formula & symmetry & case & method & remark & result \\
\hline
PbCd3Se2Te2 & Pm & -0.8% biaxial strain in the (010) plane & SevenNet-l3i5 (machine-learned potential) & - & energy relative to the unstrained structure 0.645 meV/atom; mean in-plane stress σ$_∥$ (positive = tensile) -0.359 GPa \\
cubic Tl$_2$TeCl$_6$ & Fm$\bar{3}$m, no. 225 & +2% uniaxial deformation along [001] & PET-MAD-S 1.6 (machine-learned potential) & - & energy relative to the unstrained structure 0.607 meV/atom; σ (uniaxial, tension positive) 0.343 GPa \\
tetragonal B$_2$NAs & P$\bar{4}$m2, no. 115 & -0.5% uniaxial deformation along [001] & WC & - & energy relative to the unstrained structure 0.282 meV/atom; σ (uniaxial, tension positive) -1.923 GPa \\
monoclinic Ni$_3$GeSi$_2$ & Pm, no. 6 & +2% uniaxial deformation along [001] & GGA-PBEsol & doubtful: the k-mesh, or the interpolation on it, may be too coarse & energy relative to the unstrained structure 1.049 meV/atom; σ (uniaxial, tension positive) 1.372 GPa \\
Al5GaP6 & P31m & +1.6% biaxial strain in the (0001) plane, other dimensions held & GFN1-xTB (tight binding) & - & energy relative to the unstrained structure 5.357 meV/atom; mean in-plane stress σ$_∥$ (positive = tensile) 2.408 GPa \\
tetragonal Cs$_2$RbF$_3$ (cesium rubidium fluoride) & I4/mmm, no. 139 & +2.4% biaxial strain parallel to (110), zero out-of-plane strain & MACE-MPA-0 (machine-learned potential) & - & energy relative to the unstrained structure 4.795 meV/atom; mean in-plane stress σ$_∥$ (positive = tensile) 1.116 GPa \\
Sn$_2$La$_2$O$_7$ pyrochlore & - & under biaxial strain of -1.5% in the (001) plane & PET-MAD-S 1.6+D3(BJ) (machine-learned potential) & - & energy relative to the unstrained structure 5.500 meV/atom; mean in-plane stress σ$_∥$ (positive = tensile) -4.304 GPa \\
bcc Mo & - & [111] axis strained by +2.4%, remaining dimensions unchanged & EAM (force field) & - & energy relative to the unstrained structure 10.89 meV/atom; σ (uniaxial, tension positive) 9.021 GPa \\
trigonal ordered Ge$_{0.5}$Si$_{0.5}$O$_2$ & P321, no. 150 & [0001] axis strained by +2%, remaining dimensions unchanged & PET-MAD-S 1.6+D3(BJ) (machine-learned potential) & - & energy relative to the unstrained structure 4.377 meV/atom; σ (uniaxial, tension positive) 4.245 GPa \\
triclinic Sn$_2$Si$_4$CGe$_5$ & P1, no. 1 & +3% [001]/[010] shear strain & PET-OMAD-S (machine-learned potential) & - & energy relative to the unstrained structure 2.595 meV/atom; shearing stress (τ) 1.284 GPa \\
orthorhombic BAl$_3$As$_4$ & Amm2, no. 38 & under biaxial strain of +3% in the (100) plane & GGA-PBEsol & - & energy relative to the unstrained structure 19.85 meV/atom; mean in-plane stress σ$_∥$ (positive = tensile) 4.999 GPa \\
orthorhombic Ga$_5$AlP$_6$ (gallium aluminum phosphide) & C222, no. 21 & under biaxial strain of -2.4% in the (001) plane & PET-OMAD-S (machine-learned potential) & - & energy relative to the unstrained structure 9.236 meV/atom; mean in-plane stress σ$_∥$ (positive = tensile) -3.120 GPa \\
tetragonal BaSe$_3$ (barium selenide) & P$\bar{4}$2$_1$m, no. 113 & under biaxial strain of +0.75% in the (001) plane & vdW-DF-cx & - & energy relative to the unstrained structure 0.763 meV/atom; mean in-plane stress σ$_∥$ (positive = tensile) 0.591 GPa \\
monoclinic intermetallic CuZr$_2$ & C2/m, no. 12 & under biaxial strain of -2.4% in the (010) plane & EAM (force field) & - & energy relative to the unstrained structure 7.709 meV/atom; mean in-plane stress σ$_∥$ (positive = tensile) -2.215 GPa \\
tetragonal Ti$_2$CN & P4/mmm, no. 123 & [100] axis strained by +2%, remaining dimensions unchanged & PET-OMat-S (machine-learned potential) & - & energy relative to the unstrained structure 5.600 meV/atom; σ (uniaxial, tension positive) 9.007 GPa \\
wurtzite ZnO & P6$_3$mc, no. 186 & +1.5% biaxial strain parallel to (0001), zero out-of-plane strain & GGA-PBEsol & - & energy relative to the unstrained structure 3.902 meV/atom; mean in-plane stress σ$_∥$ (positive = tensile) 4.680 GPa \\
orthorhombic TiSnS$_4$ (titanium tin sulfide) & Imma, no. 74 & under biaxial strain of +1.5% in the (100) plane & GGA-PBE & - & energy relative to the unstrained structure 2.395 meV/atom; mean in-plane stress σ$_∥$ (positive = tensile) 1.242 GPa \\
orthorhombic LaPb$_2$NbO$_6$ (lanthanum lead niobium oxide) & Amm2, no. 38 & under biaxial strain of -1.5% in the (001) plane & MACE-MPA-0+D3(BJ) (machine-learned potential) & - & energy relative to the unstrained structure 3.255 meV/atom; mean in-plane stress σ$_∥$ (positive = tensile) -1.968 GPa \\
Cd4SSeTe2 & Pm & +3% biaxial strain in the (001) plane, other dimensions held & PET-OMat-S (machine-learned potential) & - & energy relative to the unstrained structure 15.30 meV/atom; mean in-plane stress σ$_∥$ (positive = tensile) 2.381 GPa \\
cubic BaSnO3 & Pm-3m & +1% uniaxial strain along [111], other dimensions held & rigid-ion Morse (force field) & - & energy relative to the unstrained structure 1.224 meV/atom; σ (uniaxial, tension positive) 2.771 GPa \\
orthorhombic Pb$_2$SnTiO$_6$ (lead tin titanium oxide) & Pmm2, no. 25 & +2.25% [100]/[010] shear strain & GGA-PBE & - & energy relative to the unstrained structure 1.828 meV/atom; shearing stress (τ) 1.739 GPa \\
trigonal ordered SnS$_{0.6}$Se$_{1.4}$ & P3m1, no. 156 & under biaxial strain of -3% in the (0001) plane & r2SCAN+D3(BJ) & - & energy relative to the unstrained structure 21.84 meV/atom; mean in-plane stress σ$_∥$ (positive = tensile) -4.808 GPa \\
wurtzite AlAs & P6$_3$mc, no. 186 & -3% biaxial strain parallel to (10$\bar{1}$0), zero out-of-plane strain & SevenNet-l3i5+D3(BJ) (machine-learned potential) & - & energy relative to the unstrained structure 23.47 meV/atom; mean in-plane stress σ$_∥$ (positive = tensile) -5.887 GPa \\
rutile GeO$_2$ & - & under biaxial strain of +1% in the (001) plane & rigid-ion Morse (force field) & - & energy relative to the unstrained structure 2.813 meV/atom; mean in-plane stress σ$_∥$ (positive = tensile) 4.690 GPa \\
Ga4Al2P3As3 & P3m1 & +0.5% uniaxial strain along [11-20] & GFN1-xTB (tight binding) & - & energy relative to the unstrained structure 0.141 meV/atom; σ (uniaxial, tension positive) 0.425 GPa \\
PbZrO3 & Amm2 & -2% uniaxial strain along [010] & PET-OMat-S (machine-learned potential) & - & energy relative to the unstrained structure 3.071 meV/atom; σ (uniaxial, tension positive) -3.266 GPa \\
rhombohedral ordered CdSe$_{0.5}$Te$_{0.5}$ & R3m, no. 160 & under biaxial strain of -1.2% in the (0001) plane & GGA-PBEsol & - & energy relative to the unstrained structure 2.445 meV/atom; mean in-plane stress σ$_∥$ (positive = tensile) -0.946 GPa \\
Ga4AlAsPSb3 & Cm & +3% uniaxial strain along [001] & GGA-PBE & - & energy relative to the unstrained structure 7.240 meV/atom; σ (uniaxial, tension positive) 2.864 GPa \\
trigonal ordered In$_{0.5}$Ga$_{0.5}$P & P3m1, no. 156 & under biaxial strain of +0.8% in the (0001) plane & PBE+D3 & - & energy relative to the unstrained structure 1.372 meV/atom; mean in-plane stress σ$_∥$ (positive = tensile) 1.165 GPa \\
tetragonal WO$_3$ (tungsten oxide) & P4/nmm, no. 129 & under biaxial strain of +0.75% in the (001) plane & GGA-PBEsol & - & energy relative to the unstrained structure 2.150 meV/atom; mean in-plane stress σ$_∥$ (positive = tensile) 3.574 GPa \\
monoclinic ordered Sc$_{0.75}$Al$_{0.125}$In$_{0.125}$N & P2/m, no. 10 & +1% uniaxial deformation along [010] & GGA-PBE & - & energy relative to the unstrained structure 1.149 meV/atom; σ (uniaxial, tension positive) 3.386 GPa \\
orthorhombic ordered Sn$_{0.5}$Si$_{0.5}$O$_2$ & Cmmm, no. 65 & under biaxial strain of +0.75% in the (001) plane & GGA-PBE & - & energy relative to the unstrained structure 1.151 meV/atom; mean in-plane stress σ$_∥$ (positive = tensile) 2.734 GPa \\